r²SCAN gives Mg3FeAl3Ge2 in P-62m a volume per atom of 16.7 A^3/atom.

r2SCAN+rVV10 gives K2Li2Te5 in Cmcm a volume per atom of 31.5 A^3/atom.